1. tetragonal Ba₂Nb₅O₉ (space group P4/mmm), Sc-for-Ba substitution, 1 out of 4: HSEsol density of states within about 0.4 eV of the Fermi level 0.131 states/eV per atom
2. orthorhombic ferrous selenate (space group Pmn2₁): HISS (remark: not the ground state; doubtful) computed widest gap near the Fermi level 4.422 eV
3. monoclinic NbSn₂Se₅S (space group Cm): r2SCAN+D3(BJ) density of states within about 0.4 eV of the Fermi level 0.265 states/eV per atom, energy of mixing from NbSn2S6 and NbSn2Se6 in the C2/m structure -4.305 meV/atom
4. tetragonal SrScAs(101) surface (space group P4/nmm), 11.6 Å thick film: HSE06 hybrid DFT (remark: doubtful: it includes the strain energy of another functional's geometry) surface energy 0.7 J/m²